Calculated properties

compound	symmetry	system	lab value	theory	result
rhombohedral Mg3NiO4	R-3m, No. 166	start: r²SCAN+U	-	G0W0@r²SCAN+U	G0W0 band gap starting from r2SCAN+U 5.96 eV; minimum spin-conserving direct band gap (G0W0 on r2SCAN+U) 6.10 eV; spin splitting of the conduction band minimum from G0W0 on top of r2SCAN+U 0.16 eV; energy separation between the spin-up and spin-down VBMs in one-shot GW starting from r2SCAN+U 0.07 eV
monoclinic As2Se3	C2/m, No. 12	-	As2Se3 (phase not stated): formation enthalpy = -24.5 kcal/mol, or -0.212 eV/atom (298 K)	r²SCAN+rVV10	formation enthalpy -0.1 eV/atom
AlGeTe	R-3m	-	-	DFT-HSE06	calculated minimum direct energy gap 1.26 eV
half-Heusler TiPtGe	F-43m, No. 216	temperature: 300, doping: 20	-	r²SCAN's bands with HSE06's correction to the gap (with spin-orbit coupling)	calculated CBM − VBM energy difference with spin-orbit interaction (negative for overlap) 1.47 eV